{"formula": "MgN2Zn2", "sg": "P-3m1", "case": "(0001) plane strained biaxially by +1%", "xc": "DFT-r2SCAN", "out-of-plane strain normal to (0001) [%]": -0.895}
{"formula": "Al3NiRu2", "sg": "P-3m1", "case": "(0001) plane strained biaxially by +1.5%", "xc": "DFT-r2SCAN", "out-of-plane strain normal to (0001) [%]": -0.792}
{"formula": "CaGa3LiRu", "sg": "R3m", "case": "(0001) plane strained biaxially by +1.5%", "xc": "DFT-r2SCAN", "out-of-plane strain normal to (0001) [%]": -0.898}
{"formula": "AlNTi2 MAX phase", "case": "(0001) plane strained biaxially by -1%", "xc": "DFT-r2SCAN", "out-of-plane strain normal to (0001) [%]": 0.599}